Calculated properties

Task: estimate the r²SCAN result for a (110) slab of tetragonal Cu1 La3 N3 [P4/mmm] (Cu1 La3 N3-terminated, with Cu1 La3 N3 beneath).
Answer: outward shift δz of outer La atoms with respect to mid-slab -0.08 Å, outward shift δz of outer N atoms with respect to mid-slab -0.18 Å and outward shift δz of outer Cu atoms with respect to mid-slab -0.12 Å

Q: What does r²SCAN+U+rVV10 give for monoclinic As1 Co1 O4 [C2/m]?
A: The exfoliation energy normalised by in-plane area is 20.5 meV/Å², the E_exfoliation is 47 meV atom⁻¹, the exfoliation energy relative to a lower-energy bulk stacking is 21.2 meV/Å² and the monolayer IP is 8.65 eV.

Q: What does r²SCAN with HSE06 band edges give for the H interstitial (H(i)) in orthorhombic Sc2 Se3 [Fddd] (Δμ at the growth limit of lowest defect ΔH_f)?
A: The E_f(q = +1, E_F = E_VBM) is 0.69 eV and the E_f(q = -1, E_F = E_VBM) is 3.07 eV.

Q: What does HSE give for a (0001) slab of rhombohedral Bi3 Sb1 Te6 [R-3m] (terminated by 4 Te, with Bi3Sb beneath, from the bulk band edges)?
A: The conduction band minimum below the vacuum level is 4.41 eV.

Q: What does r²SCAN+rVV10 with HSE06 band edges give for P replacing Si (PSi) in monoclinic Se2 Si1 [P21/c] (crystallographic site 4e, x/a = 0.36, y/b = 0.2, z/c = 0.36)?
A: The number of singly occupied orbitals in the +1 charge state is 0.00, the number of singly occupied orbitals in the 0 charge state is 1 and the number of singly occupied orbitals in the -1 charge state is 0.00.

Task: estimate the r²SCAN result for a (0001) slab of YMg2 Laves phase (Y-terminated, with Mg beneath).
Answer: work function 3.36 eV

Q: What does HSE give for the Ga–Al complex (GaHf–AlHf) in monoclinic ordered Hf0.5Zr0.5O2 [Pc] (chemically ordered alloy) (remark: the host may rearrange around Al_Hf–Ga_Hf(0))?
A: The E_b for neutral pair from neutral constituents (isolated defects minus complex) is 1.69 eV.

Task: estimate the r²SCAN result for a (110) slab of cubic Co1 Ga4 [Im-3m] (terminated by a half-occupied layer of Ga, with CoGa2 beneath).
Answer: direction-averaged surface stress (tensile positive) 1.0 N/m

Q: What does r²SCAN+rVV10 with HSE06 band edges give for a Cd self-interstitial (Cd(i)) in tetragonal ordered Mg0.2Cd0.8Te [I-4m2] (remark: further charges may be stable)?
A: The number of singly occupied orbitals in the +2 charge state is 0.00, the number of singly occupied orbitals in the +1 charge state is 1 and the number of singly occupied orbitals in the 0 charge state is 0.00.

Q: What does HSE give for a (10-12) slab of trigonal Ca1 Mg2 Sb2 [P-3m1] (terminated by a half-occupied layer of Ca, with Mg beneath, from the bulk band edges)?
A: The ionization potential (IP) is 3.67 eV.

Task: estimate the HSE result for a divacancy (V2) (VSi–VSi) in diamond cubic Si.
Answer: E_b for Fermi energy at the valence band edge (isolated defects minus complex) 1.98 eV, E_b for Fermi energy at mid-gap (isolated defects minus complex) 2.32 eV and E_b for neutral pair from neutral constituents (isolated defects minus complex) 2.32 eV

Q: What does r²SCAN give for a (10-11) slab of hexagonal ordered ZrSb0.25As0.25P0.5 [P-6m2] (Zr-terminated, with P beneath and, on the other side, As-terminated, with Zr and P beneath)?
A: The surface energy averaged over both terminations is 1.46 J/m2 and the average of the principal surface stresses (mean of both faces, tension positive) is 0.8 N/m.

Q: What does r²SCAN give for a (21-30) slab of hexagonal Mo3 Se3 Tl1 [P63/m] (Se-terminated, with a half-occupied layer of Mo2Se4, Tl, 2 Mo, Se and 2 Mo beneath)?
A: The γ_surf is 0.17 J/m2.

Task: estimate the r²SCAN+rVV10 result for a (0001) slab of hexagonal Mo1 S1 Se1 [P-6m2] (S-terminated, with Mo beneath, from the bulk band edges).
Answer: ionization potential (IP) 5.40 eV

Task: estimate the r²SCAN with HSE06 band edges result for Br replacing S (BrS) in tetragonal S3 Sr1 [P-421m] (crystallographic site 4e, x/a = 0.18, y/b = 0.68, z/c = 0.47).
Answer: ZPL position for hole capture by a center of charge -1 1.40 eV, relaxation energy for hole capture in charge state -1 0.58 eV, mean energy of the phonons coupled to hole capture by a centre of charge -1 24 meV, HR factor S, lower limit (h⁺ capture, charge state -1) 24.3, classical barrier ΔE_b for non-radiative hole capture in the -1 charge state 0.30 eV and free-to-bound emission peak (radiative hole capture, initial q = -1) 0.83 eV

Q: What does r²SCAN+rVV10 give for monoclinic Rh1 S4 Sn1 [C2/m]?
A: The monolayer total magnetic moment is 0.74 μB per formula unit, the layer thickness z_max − z_min from atomic coordinates is 2.83 Å, the repeat distance per layer in the bulk is 5.35 Å and the min. interlayer contact length is 3.36 Å.

Task: estimate the r²SCAN result for a dilute solid solution of silicon in tetragonal B2 Nb3 [P4/mbm] (remark: it replaces B; with a chemical potential of -1.78 eV for the replaced atom).
Answer: solution energy relative to the elemental solute -1.29 eV

Q: What does r²SCAN+rVV10 with HSE06 band edges give for La replacing Hg (LaHg) in orthorhombic Hg3 Rb2 S4 [Ibam] (Wyckoff position 8g (0, 0.34, 0.25))?
A: The number of singly occupied orbitals in the +1 charge state is 0.00, the number of singly occupied orbitals in the 0 charge state is 1 and the number of singly occupied orbitals in the -1 charge state is 0.00.

Q: What does r²SCAN with HSE06 band edges give for antisite Nb on the Lu sublattice (NbLu) in monoclinic Lu1 Nb1 O4 [P2/c]?
A: The luminescence band width at 300 K for capture of a hole by the defect with charge +1 is 0.58 eV.

Q: What does r²SCAN give for a (010) slab of monoclinic ordered RuSe0.5S1.5 [P21] (terminated by 2 S, with 2 Ru beneath, from the bulk band edges)?
A: The conduction band minimum below the vacuum level is 4.68 eV.

Task: estimate the HSE result for Ag vacancy in Ag2CdSnSe3S [Cm].
Answer: acceptor ionization energy (−/0) 0.05 eV and charge-state transition level (−/0) under the CBM 0.77 eV

Task: estimate the r²SCAN result for orthorhombic Al2 F2 Ge1 O4 [Pnma].
Answer: distance to the convex hull 0.0 meV atom⁻¹, atomization energy per atom 5.73 eV/atom and ρ_calc 4.16 g/cc

Q: What does r²SCAN give for the (100) surface of PdAgAu2 [P4/mmm] (ending in PdAu over AgAu)?
A: The work function is 5.22 eV.

Q: What does r²SCAN with HSE06 band edges give for Mn on Li's site in beta-Li3TaO4 [C2/c] (site 8f at 0.18 0.38 0.36, in the growth that favours it most)?
A: The E_f(q = +3, E_F = E_VBM) is -8.76 eV, the E_f(q = +2, E_F = E_VBM) is -6.57 eV, the E_f(q = +1, E_F = E_VBM) is -3.59 eV, the E_f(q = 0, E_F = E_VBM) is 1.41 eV, the E_f(q = -1, E_F = E_VBM) is 6.94 eV and the E_f(q = -2, E_F = E_VBM) is 12.87 eV.